Computed values

tetragonal Zn₁₂Tb (space group I4/mmm, No. 139); r2SCAN meta-GGA; R(450 nm): 71 %; R(550 nm): 66 %; R(633 nm): 60 %; R(650 nm): 60 %
cubic IrScBa₂O₆ (space group Fm3̄m, No. 225); r2SCAN meta-GGA; R(450 nm): 18 %; R(550 nm): 22 %; R(633 nm): 19 %; R(650 nm): 19 %
monoclinic BiInPd₄ (space group C2/m, No. 12); r2SCAN meta-GGA; R(450 nm): 50 %; R(550 nm): 61 %; R(633 nm): 66 %; R(650 nm): 66 %
monoclinic Cu₂Sr₃As₄ (space group C2/m, No. 12); r2SCAN meta-GGA; R(450 nm): 43 %; R(550 nm): 44 %; R(633 nm): 42 %; R(650 nm): 42 %